[HISS] wurtzite AlN, Y(Al)–V(Al), net spin 2 μB at charge +1 and 3 μB at charge 0, in a metastable form at charge 0 (remark: the same atoms are lower as another defect; a lower electronic state was found; such barriers missed their lab check, and real ones can be far lower): activation barrier for capture of an electron at charge +1, Marcus model = 0.41 eV, Marcus barrier for hole capture in charge state 0 = 1.26 eV
[ωB97X-D3(BJ)] the gas-phase reaction HfI4 + SiCl(OSiH3)3 → HfClI3 + SiI(OSiH3)3, second reactant: a molecular model of a chloride; surface modeled: silica (remark: another of the model's groups binds in the highest saddle, which may lie too low): singlet TS entropy relative to isolated reactants (T = 298 K, p = 1 bar) = -238.7 J/(mol K), zero-point energy correction to the activation enthalpy from separated reactants (singlet pathway) = 4.4 kJ/mol
[PBEsol ΔSCF on r2SCAN+rVV10 geometries] hydroxylated monoclinic HfO2(-111), with 2.3 terminal OH and 2.3 bridging OH per nm², surface Hf atom (bonded to 6 O, and to N of the adsorbate; 1.7 Å below the adsorbate-free surface's top heavy atom; one of 2 alike) beside the adsorbed product of the step O-Hf(NEtMe)3* → O-Hf(NEtMe)(NMeCHMe)* + HNEtMe (earlier: Hf(NEtMe)4 binds at O-H and loses NEtMe as HNEtMe), coverage 0.76 per nm² (remark: its lab check passed, but had no case like this; the product may have lower forms; less sure, as electrons probably drifted into a level that the hole pulls down; less sure for a transition metal in a compound): Hf 4f7/2 chemical shift referenced to the substrate's own Hf 4f7/2 line = -0.19 eV
[DFT (PBEsol)] Hf₀.₅Zr₀.₅O₂:Ge (Pca2₁, Ge on 18.8% of cation sites), stress-free, one quasi-random Hf13Zr13Ge6O64 cell (remark: not checked against measurements; the polar phase is strongly distorted; the cell is held, and may deform if free): orientationally averaged ε_∞ = 5.18
[PBEsol on r2SCAN+rVV10 geometries] a free-standing (110) film of 8 cation layers cut from polar orthorhombic (Pca21) ZrO2, polar axis c, with 1 HF taken up on each face per 37 Å² cell (remark: not checked against measurements): specific surface energy (mean of both faces, relative to the crystal and free HF at 0 K) = 0.4 J/m², relative energy (references: bulk monoclinic P21/c and free HF, 0 K) = 179.6 meV per cation, parent bulk phase energy with the monoclinic (P21/c) bulk set to zero = 52.3 meV per cation, integral adsorption energy per HF, starting from the uncovered film (negative for exothermic uptake) = -2.523 eV
[optB88-vdW//rev-vdW-DF2] CH₃C(CH₃)OH* dissociation to CH₃C(CH₃)O* + H* at the (0001) surface of ruthenium (remark: the same calculation in rev-vdW-DF2 missed its lab check): intrinsic activation energy of the surface step, from the adsorbed reactant = 0.78 eV
[RPBE//rev-vdW-DF2] the reaction CCHCHCO* → CHCHC* + CO* on Rh(111) (remark: not checked against measurements): ΔE_rxn (species adsorbed separately) = -0.56 eV
[r2SCAN meta-GGA] SiC (#186), slip by 1/3[-1100] on the (0001) plane, 4H polytype, in the glide set, under 3% compressive strain along the plane's normal, counting the work against that constant stress: Burgers vector magnitude of the slip = 1.777 Å
[HSE06-D3//r2SCAN+rVV10] vinyltrimethylsilane adsorbed on α-cristobalite SiO2(101) with 4.9 single silanols per nm², coverage 0.61 per nm², intact (remark: the same calculation in r2SCAN+rVV10 missed its lab check): energy of adsorption, negative when adsorption is favorable = -0.69 eV
[r2SCAN meta-GGA] coincidence interface of tetragonal MoSi2(110) with Si-terminated 3C-SiC(111), matched at 4:9 surface cells, rotated by 0.1°, SiC strained by -2% and -2.3% (remark: not checked against measurements; an idealized interface): W_sep, cleavage plane in MoSi₂ behind its interfacial layer = 4.05 J/m²
[rev-vdW-DF2] COOH(ads) on PhEt/Mo(110) (PhEt coverage 1.7 nm⁻²), 1.75 nm² cell, PhEt: ethylbenzene (remark: the search may have missed a lower arrangement of the layer): sum of net atomic Bader charges over the adsorbate = -0.98 e, adsorption-induced work function change = 0.09 eV, highest unscaled harmonic adsorbate frequency ω_max = 3512 cm⁻¹
[HSE06 ΔSCF on r2SCAN+rVV10 geometries] clean amorphous InGaZnO₄, W atom (bonded to 6 C, and to Ga of the surface) of intact adsorbed W(CO)6, coverage 0.86 per nm² (remark: its lab check passed, but had no case like this; one small patch, and a learned potential made the glass; its calibration, in a metal, may not carry over; a bond of the surface opens; less sure for a transition metal in a compound): binding energy E_b of the tungsten 4f7/2 level with respect to the vacuum level of the surface without adsorbates (calibrated to one measured line) = 38.13 eV
[transition-state theory on r2SCAN-D4//PBE0-D3(BJ)] gas-phase reaction HfCl3(NHiPr) → HfHCl3 + HN=CMe2 (remark: not checked against measurements; the saddle lies below the separated products): log10 of the high-pressure-limit unimolecular rate constant k∞ in s⁻¹ at 200 °C = -4.8, log10 of the high-pressure-limit unimolecular rate constant k∞ in s⁻¹ at 300 °C = -0.7, log10 of the high-pressure-limit unimolecular rate constant k∞ in s⁻¹ at 400 °C = 1.4
[PBEsol on rescaled r2SCAN geometries] Ag (#225), freestanding 0.24-nm-thick (111)-oriented thin film, 1 atomic layer (remark: not checked against measurements): formation energy per atom relative to the parent bulk crystal at 0 K = 0.743 eV per atom, effective surface energy γ_eff at 0 K (excess energy per nominal area) = 0.84 J/m²
[HSE06 (relaxed in HSE06)] O_i in a-In-Zn-O (In:Zn = 1:1), at a site where it rests at charge 0 as a peroxide ion, with O bonded to Zn at 2.02 Å, In at 2.24 Å, and O bonded to In at 2.19 Å, In at 2.32 Å, Fermi level at the conduction band minimum, against ½O2 (remark: a learned potential made the glass; not checked against measurements, and a related check on crystals missed; one site in one model; includes a lasting rearrangement of the glass): E_f (q = -1) = 0.50 eV, E_f (q = -2) = -0.44 eV
[r2SCAN-D4//ωB97X-D3(BJ)] dissociative electron capture by ZrCl₃(OSiH₃) in the gas phase giving ZrCl₃ + SiH₃O⁻ (remark: not checked against measurements): thermochemical reaction threshold ΔE(0 K) = 2.45 eV
[ωB97X-D3(BJ)] gaseous SiOF⁺, singlet, cation of: fluorooxosilicon: distance between the silicon and oxygen atoms = 1.487 Å, distance between the silicon and fluorine atoms = 1.522 Å, F–Si–O angle = 180 deg
[ωB97M-V//ωB97X-D3(BJ)] reaction Rh(acac) + HCl → RhH(acac)Cl in the gas phase, acac: acetylacetonate (remark: this method missed its lab check on activation energies; a ground state's spin is unsure): ΔH‡(298 K) relative to separated reactants on the triplet surface = -32.9 kJ/mol
[HSE06 hybrid DFT] beta-Si₃N₄ (#176), Al(Si)–V(N), charge +1, spin 1/2, on the N site with 3 Si at a mean 1.73 Å, about Cs symmetry, nucleus: N with 3 Si at 1.69 to 1.76 Å, 1.69 Å from the atom with the most spin, mean of 2 alike, the lower in isotropic coupling's size of 2 such (remark: this charge is never the stable one): ¹⁴N Fermi contact hyperfine constant = 5.46 MHz, nitrogen-14 anisotropic hyperfine parameter (A∥ − a)/2 = 1.45 MHz, ¹⁴N nuclear quadrupole coupling constant = -2.28 MHz, η_Q = 0.25, ∫(ρ↑ − ρ↓) dV over the atom's Voronoi cell = 0.026 electrons, s-projected spin magnetization within the atom's PAW sphere = 0.002 electrons
[r2SCAN with HSE06 band edges] MgAl₂O₄ spinel (#227), Fe(Mg) center (remark: this method missed its lab check): minimum stable charge state = -1 e
[r2SCAN+rVV10] substrate-free film with 4 layers of cations cut parallel to (-201) from a theta-phase Al₂O₃ crystal (C2/m), indexed on a 11.8 × 2.9 × 5.6 Å cell, bare (remark: not checked against measurements; the film left that phase as it relaxed, and what it became depends on the search): surface excess stress per side of the slab, parallel to the 2.90 Å cell axis (negative if compressive) = -4.34 N/m, half the slab's total excess 2D stress perpendicular to the 2.90 Å lattice vector (tensile positive) = -1.96 N/m, magnitude of the excess stress σ_xy per face (x along the 2.90 Å cell edge) = 0.00 N/m
[rev-vdW-DF2 with HSE06 band edges] InAs (indium arsenide), Er replacing In, atoms exchanged with reservoirs of the pure elements (remark: the guest's 4f shell is frozen; not checked against measurements): formation energy (E_F = E_g/2) = -0.98 eV, favoured charge state with the Fermi energy at the middle of the band gap = 0.00 e
[DFT (PBEsol)] wurtzite AlN with 8.33% Y on the cation sublattice, (0001) film at -1% biaxial strain, one quasi-random Al44Y4N48 cell (remark: the same calculation in r2SCAN+rVV10 missed its lab check): high-frequency relative permittivity ε_∞ perpendicular to c = 4.83, ε_∞,∥ = 5.05
[r2SCAN+rVV10] antipolar orthorhombic (Pbca) ZrO2 with La on 6.25% of the cation sites, Ce on 3.12% of the cation sites and compensating vacancies on 1.56% of the O sites, stress-free, one quasi-random Zr29La2CeO63 cell: ECN of La = 6.6, mean La bond length = 2.394 Å, ECN of Zr = 6.7, mean Zr bond length = 2.149 Å, ECN of Ce = 6.7, mean Ce bond length = 2.274 Å
[RPBE//rev-vdW-DF2] BH₂Br* dissociation to BH₂* + Br* at the (110) surface of tungsten (remark: not checked against measurements): ΔE_rxn (species adsorbed separately) = -0.87 eV
[B2GP-PLYP-D3(BJ)//ωB97X-D3(BJ)] gas-phase dissociative ionization e⁻ + SnMeEt → SnEt + CH3⁺ + 2 e⁻ (remark: not checked against measurements): thermochemical reaction threshold ΔE(0 K) = 12.10 eV
[ωB97M-V/SMD//B3LYP-D4 with 12 explicit outer waters] formation of [MoO(OH)₂(H₂O)₃]⁺ by H⁺-coupled single-electron reduction of [MoO₂(OH)(H₂O)₃]⁺ in water (remark: the method's mean absolute error on like measurements is 0.19 V): standard reduction potential vs. SHE = 0.33 V
[PBE0-D3(BJ)//ωB97X-D3(BJ)] gaseous PbF, name: lead monofluoride (remark: not checked against measurements): vertical IP = 7.63 eV, adiabatic IP = 7.56 eV, E(neutral) − E(anion) with both at the neutral equilibrium geometry = 0.92 eV, adiabatic electron affinity EA_ad = 1.01 eV, E(neutral) − E(anion) at the anion's equilibrium geometry = 1.06 eV
[DFT (PBEsol)] wurtzite AlN with Sb on 33.3% of the cation sites, stress-free, one quasi-random Al32Sb16N48 cell (remark: the gap is narrow, which makes responses unsure): longitudinal acoustic velocity along c (open circuit) = 7.20 km s⁻¹
[r2SCAN meta-GGA] HfZrO₄ (#7), Coᵢ center, an ordered alloy, in the lowest form on its migration path (remark: a rival form or path lies close; the supercell may bias an open shell's anisotropy; not checked against measurements): minimum principal component of the elastic dipole tensor for q = 0 (positive = expansive) = 9.7 eV, P_2 (q = 0), elastic dipole tensor eigenvalue with P_1 ≤ P_2 ≤ P_3 (positive for expansion) = 11.4 eV, largest eigenvalue of the defect force-dipole tensor at charge 0 (positive when the defect expands the lattice) = 14.1 eV
[r2SCAN+rVV10//rev-vdW-DF2] Al(C₂H₅)F(a) → AlF(a) + C₂H₅(a), NiAl(110), Al/Ni termination (remark: the same calculation in rev-vdW-DF2 missed its lab check; the saddle has no imaginary mode on a rigid slab; the top lies below the separated reactants or products): intrinsic activation energy of the surface step, from the adsorbed reactant = 0.85 eV
[ωB97M-V//ωB97X-D3(BJ)] gas-phase dissociative ionization e⁻ + AlH(NEtMe) → Al(NEtMe) + H⁺ + 2 e⁻ (remark: not checked against measurements): thermochemical reaction threshold ΔE(0 K) = 15.06 eV